Simulation summary

PET-OMat-S (machine-learned potential) run on Ba1 Ca1 Ni1 (P21/m, No. 11) finished: ΔH_f = -0.07 eV per atom